According to r²SCAN, La₂O₂Te in I4/mmm has a minimum directional electron effective mass of 1.57 m0, an effective electron mass mn* in the direction of largest mass of 2.97 m0, an electron DOS mass of 4.33 m0, a CB to CB+1 separation ΔE at the CBM k-point of 0.12 eV, a minimum interband spacing to the next-higher band over near-edge electron states of 0.12 eV and a smallest principal effective mass of holes of 0.42 m0.
According to r²SCAN, BaMg₄SiSb₂ in R3̄m has a minimum directional electron effective mass of 0.22 m0, an effective electron mass mn* in the direction of largest mass of 0.52 m0, an electron DOS mass of 0.78 m0, a CB to CB+1 separation ΔE at the CBM k-point of 0.90 eV, a minimum interband spacing to the next-higher band over near-edge electron states of 0.67 eV and a smallest principal effective mass of holes of 0.35 m0.
According to r2SCAN+rVV10, YP12I3 in P-1 has a minimum directional electron effective mass of 0.16 m0, an effective electron mass mn* in the direction of largest mass of 1.31 m0, an electron DOS mass of 0.41 m0, a CB to CB+1 separation ΔE at the CBM k-point of 0.44 eV, a minimum interband spacing to the next-higher band over near-edge electron states of 0.27 eV and a splitting between the spin-up and spin-down conduction band minima of 0.00 eV.
According to r²SCAN, Ba₃Pb₅S₈ in R3m has a minimum directional electron effective mass of 0.40 m0, an effective electron mass mn* in the direction of largest mass of 0.41 m0, an electron DOS mass of 0.36 m0, a CB to CB+1 separation ΔE at the CBM k-point of 0.20 eV, a minimum interband spacing to the next-higher band over near-edge electron states of 0.15 eV and a splitting between the spin-up and spin-down conduction band minima of 0.00 eV.
At the r²SCAN level, LuMgAlC2 in P3m1 shows a minimum directional electron effective mass of 0.25 m0, an effective electron mass mn* in the direction of largest mass of 6.51 m0, an electron DOS mass of 2.33 m0, a CB to CB+1 separation ΔE at the CBM k-point of 3.74 eV, a minimum interband spacing to the next-higher band over near-edge electron states of 2.02 eV and a smallest principal effective mass of holes of 0.23 m0.
According to a calculation of effective masses (r2SCAN on HSE06+D3's structure, without spin-orbit coupling), AuBr in P42/ncm has a minimum directional electron effective mass of 0.62 m0, an effective electron mass mn* in the direction of largest mass of 1.18 m0, an electron DOS mass of 1.04 m0, a CB to CB+1 separation ΔE at the CBM k-point of 0.94 eV, a minimum interband spacing to the next-higher band over near-edge electron states of 0.39 eV and a direction-averaged hole mass of 0.70 m0.
According to r²SCAN, Tl₂YSbS₄ in P2/c has a minimum directional electron effective mass of 0.40 m0, an effective electron mass mn* in the direction of largest mass of 0.69 m0, an electron DOS mass of 0.86 m0, a CB to CB+1 separation ΔE at the CBM k-point of 0.22 eV, a minimum interband spacing to the next-higher band over near-edge electron states of 0.00 eV and a smallest principal effective mass of holes of 0.32 m0.
At the r2SCAN+rVV10 level, K₅Au₂AsO₄ in P4̄2m shows a minimum directional electron effective mass of 0.41 m0, an effective electron mass mn* in the direction of largest mass of 0.58 m0, an electron DOS mass of 0.51 m0, a CB to CB+1 separation ΔE at the CBM k-point of 1.68 eV, a minimum interband spacing to the next-higher band over near-edge electron states of 1.53 eV and a splitting between the spin-up and spin-down conduction band minima of 0.00 eV.
According to GGA-PBE, In₃VSe₄ in I4̄3m has a minimum directional electron effective mass of 1.84 m0, an effective electron mass mn* in the direction of largest mass of 1.84 m0, an electron DOS mass of 5.51 m0, a CB to CB+1 separation ΔE at the CBM k-point of 0.24 eV, a minimum interband spacing to the next-higher band over near-edge electron states of 0.09 eV and a smallest principal effective mass of holes of 1.62 m0.
According to r²SCAN, Th₂SnN₂S₂ in R3̄m has a minimum directional electron effective mass of 0.66 m0, an effective electron mass mn* in the direction of largest mass of 6.29 m0, an electron DOS mass of 2.96 m0, a CB to CB+1 separation ΔE at the CBM k-point of 0.86 eV, a minimum interband spacing to the next-higher band over near-edge electron states of 0.68 eV and a smallest principal effective mass of holes of 0.35 m0.
According to r²SCAN, KYTe₂ in R3̄m has a minimum directional electron effective mass of 0.45 m0, an effective electron mass mn* in the direction of largest mass of 0.81 m0, an electron DOS mass of 1.478 m0, a CB to CB+1 separation ΔE at the CBM k-point of 2.00 eV, a smallest principal effective mass of holes of 0.395 m0 and a hole effective mass in the heaviest direction of 2.785 m0.
According to r²SCAN, ordered Ge₀.₅Si₀.₅ in P6₃mc has a minimum directional electron effective mass of 0.23 m0, an effective electron mass mn* in the direction of largest mass of 0.63 m0, an electron DOS mass of 1.96 m0, a CB to CB+1 separation ΔE at the CBM k-point of 0.32 eV, a minimum interband spacing to the next-higher band over near-edge electron states of 0.04 eV and a smallest principal effective mass of holes of 0.36 m0.